Crystal; Symmetry; System; Theory; Remark; Result
W₂LaSi₂C; No. 123; Al(Si) center, 1 out of 8; LDA; -; near-Fermi-level density of states (DOS, window half-width ≈ 0.4 eV) 0.469 states/eV per atom
ordered In₀.₆Al₀.₄As; No. 12; -; r²SCAN+rVV10; -; near-Fermi-level density of states (DOS, window half-width ≈ 0.4 eV) 0.427 states/eV per atom
In₄LaBa₃; No. 123; -; MS1; -; near-Fermi-level density of states (DOS, window half-width ≈ 0.4 eV) 0.730 states/eV per atom
Sc₃SeS₂; No. 12; -; MS0; -; near-Fermi-level density of states (DOS, window half-width ≈ 0.4 eV) 0.524 states/eV per atom
La3Ru2Sn7; P2/m; neutral La vacancy (next to 4 Ru and 10 Sn), 24-atom cell; r²SCAN; -; near-Fermi-level density of states (DOS, window half-width ≈ 0.4 eV) 0.551 states/eV per atom
Co₂UGe₂; No. 139; Mn(Co) center, 1 out of 10; GGA-PBEsol; doubtful; "near-Fermi-level density of states (DOS, window half-width ≈ 0.4 eV) 1.699 states/eV per atom; spin polarisation in the vicinity of the Fermi level 55.25 %; total magnetic moment per cell 11.52 μ_B; highest spin magnetic moment among all atomic sites 1.593 μ_B"
PtYAs; No. 194; Hf(Y) center (site 1 of 2), 1 out of 12; r²SCAN; -; near-Fermi-level density of states (DOS, window half-width ≈ 0.4 eV) 0.265 states/eV per atom
Mg₂Cu₇Ca₃; No. 166; -; LDA; -; near-Fermi-level density of states (DOS, window half-width ≈ 0.4 eV) 0.508 states/eV per atom
Ca3LaTi4O12; Pm; Hf substituting for Ti (site 2 of 2), 1 in 8; WC; -; near-Fermi-level density of states (DOS, window half-width ≈ 0.4 eV) 0.222 states/eV per atom
MoSi2-type AlAu₂; -; Ga(Al) center, 1 out of 16; GGA-PBEsol; -; near-Fermi-level density of states (DOS, window half-width ≈ 0.4 eV) 0.250 states/eV per atom
4Hb-TaSe₂; No. 194; Au(Ta) center (site 1 of 2), 6.25% Au doping; r²SCAN+rVV10; doubtful: the cells may differ in a second way, such as a distortion that only some of them made, so their differences needn't come from the stated change; near-Fermi-level density of states (DOS, window half-width ≈ 0.4 eV) 0.512 states/eV per atom
Pb₃InZr₅; No. 193; -; r²SCAN+SOC; -; near-Fermi-level density of states (DOS, window half-width ≈ 0.4 eV) 0.648 states/eV per atom
rock-salt ScS; No. 225; B(S) center, 12.5% B doping; WC; -; near-Fermi-level density of states (DOS, window half-width ≈ 0.4 eV) 0.390 states/eV per atom
Al₄CuNi₃; No. 47; Co(Cu) center, 1 out of 4; LDA (VWN); -; near-Fermi-level density of states (DOS, window half-width ≈ 0.4 eV) 0.384 states/eV per atom
Mo2Ge3; C2/m; -; LDA; -; near-Fermi-level density of states (DOS, window half-width ≈ 0.4 eV) 0.581 states/eV per atom
Nb₂TiN₃; No. 187; -; mBEEF; -; near-Fermi-level density of states (DOS, window half-width ≈ 0.4 eV) 0.356 states/eV per atom
LaAg2Zn10; P-1; neutral Zn vacancy (next to 2 Ag, 1 La and 11 Zn), 26-atom cell; GGA-PBEsol; doubtful; near-Fermi-level density of states (DOS, window half-width ≈ 0.4 eV) 0.389 states/eV per atom
Ni₃MnTeSe₃; No. 160; -; GGA-PBEsol; -; near-Fermi-level density of states (DOS, window half-width ≈ 0.4 eV) 0.664 states/eV per atom
Ti4Ga2AlGe5; C2; Hf substituting for Ti (12-fold site), 1 in 16; GGA-PBEsol; -; near-Fermi-level density of states (DOS, window half-width ≈ 0.4 eV) 0.445 states/eV per atom
NbSi₄C₅; No. 156; neutral Vac(C) center (site 5 of 5), 70-site supercell; optB88-vdW; -; near-Fermi-level density of states (DOS, window half-width ≈ 0.4 eV) 0.277 states/eV per atom
AuNb₄SiC₂; No. 187; -; LDA; -; near-Fermi-level density of states (DOS, window half-width ≈ 0.4 eV) 0.503 states/eV per atom
Pt10GeSi4; C2/m; Cu substituting for Pt (next to 1 Ge, 6 Pt and 3 Si), 5% Cu; HSE; -; near-Fermi-level density of states (DOS, window half-width ≈ 0.4 eV) 0.193 states/eV per atom
Ta₂TiSi₆; No. 21; -; r²SCAN+rVV10; -; near-Fermi-level density of states (DOS, window half-width ≈ 0.4 eV) 0.253 states/eV per atom
MnCo3Se4; P-43m; Cr substituting for Mn, 1 in 4; GGA-PBEsol; -; "near-Fermi-level density of states (DOS, window half-width ≈ 0.4 eV) 0.897 states/eV per atom; spin polarisation in the vicinity of the Fermi level -2.47 %; total magnetic moment per cell 6.513 μ_B; highest spin magnetic moment among all atomic sites 1.312 μ_B"
Ta₃TiZrSi₄; No. 4; -; rMS-RPBEl; -; near-Fermi-level density of states (DOS, window half-width ≈ 0.4 eV) 0.383 states/eV per atom
GaAg₂S₃; No. 9; -; LDA; -; near-Fermi-level density of states (DOS, window half-width ≈ 0.4 eV) 0.509 states/eV per atom
Sn₅In₄; No. 139; Pb(Sn) center (next to 8 In and 4 Sn), 1 out of 15; vdW-DF-cx; doubtful; near-Fermi-level density of states (DOS, window half-width ≈ 0.4 eV) 0.450 states/eV per atom
Pd₁₄VMg; No. 123; neutral Mg(Pd) center (site 1 of 5), 32-site supercell; GGA-PBEsol; -; "near-Fermi-level density of states (DOS, window half-width ≈ 0.4 eV) 1.138 states/eV per atom; spin polarisation in the vicinity of the Fermi level 6.52 %; total magnetic moment per cell 1.647 μ_B; highest spin magnetic moment among all atomic sites 0.736 μ_B"
VMo₃TeSSe₆; No. 6; -; r²SCAN+D3(BJ); -; "near-Fermi-level density of states (DOS, window half-width ≈ 0.4 eV) 0.356 states/eV per atom; mixing energy relative to Mo₃VS₂Se₆ and Mo₃VTe₂Se₆ in the Pm structure -6.382 meV/atom"
CrTi₂CN₂; No. 107; -; optB86b-vdW; not the ground state; "near-Fermi-level density of states (DOS, window half-width ≈ 0.4 eV) 0.374 states/eV per atom; spin polarisation in the vicinity of the Fermi level 7.76 %; highest spin magnetic moment among all atomic sites 2.281 μ_B"
D019 WCo3; P63/mmc; Mo substituting for Co, 1 in 18; r²SCAN; -; "near-Fermi-level density of states (DOS, window half-width ≈ 0.4 eV) 0.668 states/eV per atom; spin polarisation in the vicinity of the Fermi level -11.63 %; total magnetic moment per cell 10.19 μ_B; highest spin magnetic moment among all atomic sites 1.025 μ_B"
Cu₂Pt₂Y; No. 139; -; mBEEF; -; near-Fermi-level density of states (DOS, window half-width ≈ 0.4 eV) 0.338 states/eV per atom